Calculated properties

LAK ΔSCF on r2SCAN geometries gives a Ga atom (with a share of the trapped electrons; neighbours O at 1.89, 1.98 and 2.05 Å; nearest metal Ga at 2.48 Å; 1.66 Å from the defect) at an O vacancy holding one H (charge -1; as H on metal; the missing O was bonded to 3 Ga; nearest metals Ga at 1.5 Å, Ga at 1.7 Å, Ga at 2.1 Å, Ga at 3.2 Å and Ga at 3.4 Å) in a-Ga-Zn-O (cation ratio Ga:Zn = 5:1) (remark: not checked against measurements; a learned potential made the glass; metals trap two of the electrons, and in HSE06 such forms are almost never as stable as charge +1; without the cell's charged background, about 0.2 eV higher per unit of positive charge) a core-level Ga 2p binding-energy shift (relative to its element's mean in the defect-free film) of -0.69 eV.

TASK predicts that near-interfacial V_O defect with one S atom added, a-Al2O3 on a-InGaZnO4 (0.7 Å into the amorphous InGaZnO4 from interface 2) (remark: one site in one model; the glass itself may hold the carrier; includes a wider rearrangement of the stack; an unsure charge correction; the same calculation in HSE06 missed its lab check) has a transition level above valence band of amorphous InGaZnO4 (+4/0) of 0.91 eV.